1. bare MgO(100), surface Mg atom (bonded to 5 O, and to F of the adsorbate; 2.2 Å below the adsorbate-free surface's top heavy atom) beside reacted CF2 (split into CO (with O from the slab, on Mg) and 2 × F (on Mg)), coverage 0.71 per nm²: r2SCAN ΔSCF on r2SCAN+rVV10 geometries (remark: its lab check passed, but had no case like this; other products may be lower) Mg 2p3/2 CLS relative to the substrate component 0.32 eV, initial-state contribution to the Mg 2p3/2 core-level shift relative to the substrate peak 0.26 eV, Mg 2p3/2 core-level shift from the substrate line (final-state part only) 0.06 eV